Computed values

Task: estimate the PBEsol result for β-N4Sn3 (started as P63) (remark: doubtful).
Answer: enthalpy of formation 0.2 eV/atom

Task: estimate the SevenNet-0 (machine-learned potential) result for AlO6Y3 (space group #146) (remark: without LO-TO splitting).
Answer: maximum zone-center phonon frequency (no LO-TO splitting) 616 cm^-1

Q: What does LDA give for CrSe4W (space group #187)?
A: The harmonic average of the effective mass of holes over crystal directions is 1.498 m_0.

Task: estimate the GW (G0W0@PBE) result for As2HgO6 (space group #162).
Answer: theoretical band gap 2.2 eV